Simulation summary

formula; system; theory; remark; ⁷¹Ga quadrupole coupling constant (C_Q) [MHz]; EFG asymmetry parameter η
amorphous InGaZnO₄ generated with a cooling rate of 3 K/ps; "Ga atom (bonded to 4 O; 3.25 Å from the defect) at an O vacancy holding one H (charge +1; as H on metal; the missing O was bonded to 1 In and 2 Ga; nearest metals Ga at 1.5 Å, Ga at 2.0 Å, In at 2.5 Å, In at 3.2 Å and Ga at 3.6 Å)"; r2SCAN meta-GGA; "such values missed their lab check; a learned potential made the glass; includes a lasting rearrangement of the glass; the sign means little, as η is near 1"; 21.8; 0.95
glassy Ga₂O₃; "Ga atom (neighbours O at 1.84, 1.92 and 1.97 Å; H at 1.52 Å; nearest metal Ga at 2.89 Å; 1.52 Å from the defect) at interstitial H (charge -1; as H on metal; nearest metals Ga at 1.5 Å, Ga at 2.3 Å, Ga at 3.0 Å, Ga at 3.4 Å and Ga at 3.5 Å)"; r2SCAN meta-GGA; "such values missed their lab check; a learned potential made the glass; usually not the lowest form at this charge; includes a lasting rearrangement of the glass; the sign means little, as η is near 1"; -29.5; 0.98